[PET-MAD-S 1.6 (machine-learned potential)] TaNb2Mo3 (space group P4/mmm): modulus of rigidity (Hill average) = 67.63 GPa, E_Hill = 178.0 GPa, elastic modulus C11 = 284.2 GPa, elastic modulus C12 = 98.92 GPa, elastic modulus C13 = 99.76 GPa, elastic modulus C33 = 282.2 GPa
[rVV10] monoclinic SnPb3F4Br4 (space group Cm, No. 8): modulus of rigidity (Hill average) = 8.92 GPa, E_Hill = 23.77 GPa, ω_max(Γ) of the simulation cell = 330.1 cm^-1, energy relative to the composition-weighted average of SnFBr and PbFBr in their P21/m forms = -2.890 meV atom⁻¹, isotropic Poisson ratio (VRH) = 0.332
[GGA-PBEsol] orthorhombic Sr2SnBi2 (space group Cmc2_1, No. 36): modulus of rigidity (Hill average) = 12.01 GPa, E_Hill = 31.81 GPa, isotropic Poisson ratio (VRH) = 0.324, longitudinal wave velocity of the polycrystalline aggregate = 2.615 km/s, aggregate shear-wave velocity VS = 1.335 km/s, Debye temperature derived from elastic moduli = 136.0 K
[GFN1-xTB (tight binding)] Al5P4Sb (space group Imm2): modulus of rigidity (Hill average) = 34.08 GPa, E_Hill = 88.18 GPa, isotropic Poisson ratio (VRH) = 0.294, theoretical Vickers hardness (Hv, empirical model) = 5.146 GPa, longitudinal wave velocity of the polycrystalline aggregate = 6.366 km/s, aggregate shear-wave velocity VS = 3.441 km/s
[SevenNet-0 (machine-learned potential)] triclinic MgGaAlSe2Te2 (space group P1, No. 1): modulus of rigidity (Hill average) = 13.13 GPa, E_Hill = 33.90 GPa, isotropic Poisson ratio (VRH) = 0.290, longitudinal wave velocity of the polycrystalline aggregate = 3.207 km/s, aggregate shear-wave velocity VS = 1.742 km/s, Debye temperature derived from elastic moduli = 187.8 K
[GGA-PBEsol] CuInAl3GaSe8 (space group R3m): modulus of rigidity (Hill average) = 28.17 GPa, E_Hill = 74.79 GPa, elastic modulus C11 = 123.8 GPa, elastic modulus C12 = 51.60 GPa, elastic modulus C13 = 41.47 GPa, elastic modulus C33 = 134.3 GPa
[DFT-LDA] tetragonal Hg2SSe (space group I-42d, No. 122): modulus of rigidity (Hill average) = 15.36 GPa, E_Hill = 42.58 GPa, elastic modulus C11 = 72.82 GPa, elastic modulus C12 = 56.57 GPa, elastic modulus C13 = 56.73 GPa, elastic modulus C33 = 72.70 GPa
[GGA-PBEsol] tetragonal PdCuIn4 (space group P4/mmm, No. 123): modulus of rigidity (Hill average) = 30.51 GPa, E_Hill = 81.31 GPa, elastic modulus C11 = 116.4 GPa, elastic modulus C12 = 62.80 GPa, elastic modulus C13 = 61.86 GPa, elastic modulus C33 = 123.0 GPa
[GGA-PBEsol] trigonal Li3YAs2 (space group P-3m1, No. 164): modulus of rigidity (Hill average) = 49.04 GPa, E_Hill = 114.8 GPa, elastic modulus C11 = 132.3 GPa, elastic modulus C12 = 23.51 GPa, elastic modulus C13 = 22.80 GPa, elastic modulus C33 = 120.8 GPa
[PET-MAD-S 1.6 (machine-learned potential)] orthorhombic Zr2HfN (space group Immm, No. 71): modulus of rigidity (Hill average) = 50.75 GPa, E_Hill = 131.9 GPa, isotropic Poisson ratio (VRH) = 0.299, longitudinal wave velocity of the polycrystalline aggregate = 4.546 km/s, aggregate shear-wave velocity VS = 2.433 km/s, Debye temperature derived from elastic moduli = 307.8 K
[MACE-MPA-0 (machine-learned potential)] orthorhombic V2Cu5Pd (space group C222, No. 21) (remark: not the ground state): modulus of rigidity (Hill average) = 54.36 GPa, E_Hill = 144.0 GPa, ω_max(Γ) of the simulation cell = 224.3 cm^-1, isotropic Poisson ratio (VRH) = 0.325, longitudinal wave velocity of the polycrystalline aggregate = 5.006 km/s, aggregate shear-wave velocity VS = 2.551 km/s
[PET-OMat-S (machine-learned potential)] orthorhombic Ta5Mo (space group Cmmm, No. 65): modulus of rigidity (Hill average) = 38.35 GPa, E_Hill = 108.0 GPa, ω_max(Γ) of the simulation cell = 183.4 cm^-1, isotropic Poisson ratio (VRH) = 0.408, longitudinal wave velocity of the polycrystalline aggregate = 3.980 km/s, aggregate shear-wave velocity VS = 1.569 km/s
[MACE-MPA-0 (machine-learned potential)] tetragonal CaTiPt2Al (space group I-4m2, No. 119): modulus of rigidity (Hill average) = 28.99 GPa, E_Hill = 79.18 GPa, elastic modulus C11 = 119.6 GPa, elastic modulus C12 = 78.66 GPa, elastic modulus C13 = 86.13 GPa, elastic modulus C33 = 155.6 GPa
[MACE-MPA-0 (machine-learned potential)] Ag4NiAu (space group P4/mmm): modulus of rigidity (Hill average) = 29.60 GPa, E_Hill = 80.59 GPa, elastic modulus C11 = 146.0 GPa, elastic modulus C12 = 61.45 GPa, elastic modulus C13 = 87.99 GPa, elastic modulus C33 = 107.7 GPa
[PET-OMAD-S (machine-learned potential)] L10 TaIr: modulus of rigidity (Hill average) = 107.2 GPa, E_Hill = 285.2 GPa, elastic modulus C11 = 447.6 GPa, elastic modulus C12 = 161.1 GPa, elastic modulus C13 = 204.8 GPa, elastic modulus C33 = 479.1 GPa
[SevenNet-0 (machine-learned potential)] tetragonal NiZnAl4 (space group I4_1/amd, No. 141): modulus of rigidity (Hill average) = 24.60 GPa, E_Hill = 67.25 GPa, elastic modulus C11 = 100.2 GPa, elastic modulus C12 = 77.31 GPa, elastic modulus C13 = 66.94 GPa, elastic modulus C33 = 138.2 GPa
[GGA-PBEsol] trigonal In3GaB2As6 (space group P3m1, No. 156): modulus of rigidity (Hill average) = 33.05 GPa, E_Hill = 85.52 GPa, elastic modulus C11 = 105.7 GPa, elastic modulus C12 = 45.12 GPa, elastic modulus C13 = 40.81 GPa, elastic modulus C33 = 167.3 GPa
[MACE-MPA-0 (machine-learned potential)] monoclinic InAl2As2Sb (space group Pm, No. 6): modulus of rigidity (Hill average) = 24.41 GPa, E_Hill = 64.05 GPa, isotropic Poisson ratio (VRH) = 0.312, theoretical Vickers hardness (Hv, empirical model) = 3.686 GPa, longitudinal wave velocity of the polycrystalline aggregate = 4.451 km/s, aggregate shear-wave velocity VS = 2.326 km/s
[MACE-MPA-0 (machine-learned potential)] monoclinic In4Al2NAs5 (space group Pm, No. 6): modulus of rigidity (Hill average) = 25.99 GPa, E_Hill = 68.77 GPa, isotropic Poisson ratio (VRH) = 0.323, theoretical Vickers hardness (Hv, empirical model) = 3.925 GPa, longitudinal wave velocity of the polycrystalline aggregate = 4.429 km/s, aggregate shear-wave velocity VS = 2.266 km/s
[Stillinger-Weber (force field)] Zn2SeTe (space group Pmc21): modulus of rigidity (Hill average) = 31.77 GPa, E_Hill = 83.43 GPa, isotropic Poisson ratio (VRH) = 0.313, longitudinal wave velocity of the polycrystalline aggregate = 4.621 km/s, aggregate shear-wave velocity VS = 2.411 km/s, Debye temperature derived from elastic moduli = 272.4 K
[GGA-PBEsol] rhombohedral Pb2CdSnSe4 (space group R3m, No. 160): modulus of rigidity (Hill average) = 23.88 GPa, E_Hill = 63.03 GPa, elastic modulus C11 = 88.49 GPa, elastic modulus C12 = 42.35 GPa, elastic modulus C13 = 45.73 GPa, elastic modulus C33 = 79.61 GPa
[MACE-MPA-0+D3(BJ) (machine-learned potential)] monoclinic HfSe2Br2 (space group C2/m, No. 12): modulus of rigidity (Hill average) = 18.73 GPa, E_Hill = 45.62 GPa, ω_max(Γ) of the simulation cell = 281.2 cm^-1, isotropic Poisson ratio (VRH) = 0.218
[Stillinger-Weber (force field)] HgCd3S3Te (space group R3m): modulus of rigidity (Hill average) = 29.38 GPa, E_Hill = 75.05 GPa, elastic modulus C11 = 95.20 GPa, elastic modulus C12 = 34.23 GPa, elastic modulus C13 = 35.28 GPa, elastic modulus C33 = 105.8 GPa
[PET-MAD-S 1.6 (machine-learned potential)] tetragonal SrMg2Pb2 (space group I4/mmm, No. 139): modulus of rigidity (Hill average) = 5.60 GPa, E_Hill = 15.91 GPa, elastic modulus C11 = 38.89 GPa, elastic modulus C12 = 31.56 GPa, elastic modulus C13 = 28.15 GPa, elastic modulus C33 = 47.82 GPa
[PET-OMat-S (machine-learned potential)] trigonal Pd2Ga2Al (space group P-3m1, No. 164): modulus of rigidity (Hill average) = 37.91 GPa, E_Hill = 101.8 GPa, elastic modulus C11 = 154.9 GPa, elastic modulus C12 = 78.09 GPa, elastic modulus C13 = 76.71 GPa, elastic modulus C33 = 208.5 GPa
[PET-OMAD-S (machine-learned potential)] rhombohedral Tl2Ga2AlAs5 (space group R3m, No. 160): modulus of rigidity (Hill average) = 25.61 GPa, E_Hill = 66.55 GPa, elastic modulus C11 = 92.46 GPa, elastic modulus C12 = 37.60 GPa, elastic modulus C13 = 32.65 GPa, elastic modulus C33 = 106.7 GPa
[GGA-PBEsol] α-MgH2, at p = 1.5 GPa: modulus of rigidity (Hill average) = 31.71 GPa, E_Hill = 80.35 GPa, elastic modulus C11 = 70.92 GPa, elastic modulus C12 = 50.62 GPa, elastic modulus C13 = 36.19 GPa
[PET-OMat-S+D3(BJ) (machine-learned potential)] orthorhombic Al3PAs2 (space group Pmm2, No. 25): modulus of rigidity (Hill average) = 41.29 GPa, E_Hill = 105.2 GPa, isotropic Poisson ratio (VRH) = 0.275, theoretical Vickers hardness (Hv, empirical model) = 6.234 GPa, longitudinal wave velocity of the polycrystalline aggregate = 6.336 km/s, aggregate shear-wave velocity VS = 3.531 km/s
[MACE-MPA-0 (machine-learned potential)] orthorhombic HfTi3CN2 (space group Imm2, No. 44): modulus of rigidity (Hill average) = 147.0 GPa, E_Hill = 364.3 GPa, isotropic Poisson ratio (VRH) = 0.239, longitudinal wave velocity of the polycrystalline aggregate = 7.679 km/s, aggregate shear-wave velocity VS = 4.498 km/s, Debye temperature derived from elastic moduli = 651.8 K
[r²SCAN] chalcopyrite CuGaSe2 (space group I-42d, No. 122), at p = 2 GPa: modulus of rigidity (Hill average) = 32.55 GPa, E_Hill = 85.92 GPa, elastic modulus C11 = 106.0 GPa, elastic modulus C12 = 65.41 GPa, elastic modulus C13 = 66.41 GPa
[PET-OMat-S (machine-learned potential)] trigonal Mg3Cd5S5Te3 (space group P3m1, No. 156): modulus of rigidity (Hill average) = 13.89 GPa, E_Hill = 37.69 GPa, elastic modulus C11 = 63.41 GPa, elastic modulus C12 = 35.39 GPa, elastic modulus C13 = 31.82 GPa, elastic modulus C33 = 70.54 GPa
[SevenNet-0 (machine-learned potential)] rhombohedral Li2Pb2PSb (space group R3m, No. 160): modulus of rigidity (Hill average) = 3.45 GPa, E_Hill = 9.99 GPa, elastic modulus C11 = 39.35 GPa, elastic modulus C12 = 21.28 GPa, elastic modulus C13 = 28.91 GPa, elastic modulus C33 = 41.52 GPa